According to rigid-ion Morse (force field), MgZnO₂ in R3m, #160 (ε_biax = +2% in the (10-10) plane) has a strain-induced change in total energy of 4.719 meV per atom and a mean in-plane stress (negative in compression) of 3.182 GPa. According to DFT-PBEsol, MgZn₃S₄ in P3m1, #156 (ε_biax = -1.5% in the (0001) plane) has a strain-induced change in total energy of 4.030 meV per atom and a mean in-plane stress (negative in compression) of -2.185 GPa. At the GFN1-xTB (tight binding) level, Si3Ge5 in Pm (+1% biaxial strain in the (010) plane) shows a strain-induced change in total energy of 2.027 meV per atom and a mean in-plane stress (negative in compression) of 1.367 GPa. At the MACE-MPA-0+D3(BJ) (machine-learned potential) level, BiSbTe3 in P21/m (+0.5% biaxial strain in the (001) plane) shows a strain-induced change in total energy of 0.267 meV per atom and a mean in-plane stress (negative in compression) of 0.256 GPa. At the PET-OMat-S (machine-learned potential) level, V2TaNbO8 in C2/m (+3% biaxial strain in the (100) plane, other dimensions held) shows a strain-induced change in total energy of 28.81 meV per atom and a mean in-plane stress (negative in compression) of 12.53 GPa. According to DFT-PBE, CsRbSr2Cl6 in Amm2 (+1% biaxial strain in the (001) plane) has a strain-induced change in total energy of 0.316 meV per atom and a mean in-plane stress (negative in compression) of 0.267 GPa. At the PET-MAD-S 1.6+D3(BJ) (machine-learned potential) level, SiGeO₄ in Cmmm, #65 (ε_biax = -0.75% in the (001) plane) shows a strain-induced change in total energy of 1.430 meV per atom and a mean in-plane stress (negative in compression) of -3.672 GPa. At the PBE+D3(BJ) level, tungsten disulfide in P6₃/mmc, #194 (ε_biax = -2.4% in the (0001) plane) shows a strain-induced change in total energy of 20.34 meV per atom and a mean in-plane stress (negative in compression) of -7.985 GPa. According to non-SCC DFTB+LJ (tight binding), an atomically thin sheet of boron nitride (in-plane strain: -0.75%, biaxial) has a strain-induced change in total energy of 3.774 meV per atom and an average in-plane stress σ_2D (+ tensile, − compressive) of -2.994 N/m. According to PET-OMat-S (machine-learned potential), TaNbMo2 in Pmmm (+1.5% shear strain between [010] and [001]) has a strain-induced change in total energy of 0.989 meV per atom and a shear stress σ_s of 1.252 GPa. According to PET-OMAD-S (machine-learned potential), zinc-blende mercury selenide (ε_biax = +1.5% in the (001) plane, all other strains zero) has a strain-induced change in total energy of 4.012 meV per atom and a mean in-plane stress (negative in compression) of 1.447 GPa. At the SevenNet-l3i5 (machine-learned potential) level, Mg₂PBr in P3m1, #156 (ε_biax = -3.6% in the (0001) plane, all other strains zero) shows a strain-induced change in total energy of 26.27 meV per atom and a mean in-plane stress (negative in compression) of -5.401 GPa. At the EAM (force field) level, FeCo₂ in P-6m2, #187 (ε_biax = +1.2% in the (0001) plane) shows a strain-induced change in total energy of 3.007 meV per atom and a mean in-plane stress (negative in compression) of 3.493 GPa. According to Stillinger-Weber (force field), Cd₂Zn₃S₃Te₂ in R3m, #160 (ε_biax = +1% in the (11-20) plane, all other strains zero) has a strain-induced change in total energy of 2.740 meV per atom and a mean in-plane stress (negative in compression) of 1.687 GPa. According to SevenNet-0 (machine-learned potential), Mg₅Zn₃O₈ in R3m, #160 (ε_biax = +0.5% in the (0001) plane) has a strain-induced change in total energy of 0.510 meV per atom and a mean in-plane stress (negative in compression) of 1.635 GPa. According to DFT-PBEsol, In₂PAs in P3m1, #156 (uniaxial strain ∥ [0001]: -1.5%, transverse dimensions constant) has a strain-induced change in total energy of 2.279 meV per atom and an applied uniaxial stress (σ > 0 for tension) of -1.817 GPa.